## (101)-oriented α-cristobalite SiO2 with a single-silanol surface concentration of 4.9 × 10¹⁴ cm⁻², N atom (in C16H41N4Nb; bonded to H, 2 C and Nb; donating an H bond to O; N-C 1.48 to 1.50 Å, N-Nb 2.29 Å) of reacted Nb(NtBu)(NEt2)3 (turned into C16H41N4Nb (with H2 from the slab, on O)), adsorbate coverage of 0.61 per nm²
PBEsol ΔSCF on r2SCAN+rVV10 geometries results
remark: its lab check passed, but had no case like this; other products may be lower
binding energy Eb of the nitrogen 1s level with respect to the vacuum level of the surface without adsorbates (calibrated to one measured line): 404.82 eV

## interstitial O2 molecule in InGaZnO4 (amorphous), void-adjacent site, q = 0 geometry: triplet O2, no metal bond on one O, d(O–Zn) = 2.25 Å for the other, EF = E_CBM, referenced to gas-phase O2
HSE06 (relaxed in HSE06) results
remark: a learned potential made the glass; not checked against measurements, and a related check on crystals missed; without dispersion; one site in one model
formation energy at charge 0: 1.59 eV
formation energy at charge -1: 0.74 eV
formation energy at charge -2: 0.30 eV

## cyclic C(CH3)CH2CH2CHCHCH adsorbed on the Mo(110) surface
detailed balance with unit sticking on optB88-vdW//rev-vdW-DF2 results
remark: the same calculation in rev-vdW-DF2 missed its lab check on binding energies
log10(k_des/s⁻¹) at 200 °C: -7.5
log10(k_des/s⁻¹) at 300 °C: -2.9
log10(k_des/s⁻¹) at 400 °C: 0.3

## pristine tantalum (110) substrate, O atom (in CO; bonded to C, and to 3 Ta of the surface) of the adsorbed product of the step Ru(dmbd)(CO)3 → Ru(dmbd)(CO)2* + CO* (dmbd = 2,3-dimethylbutadiene), adsorbate coverage of 0.81 per nm²
PBEsol ΔSCF on r2SCAN+rVV10 geometries results
remark: not checked against measurements; the product may have lower forms
O 1s CLS after adding the surface's pre-adsorption work function (ref. O bonded to C in Ru(dmbd)(CO)3 gas): -1.83 eV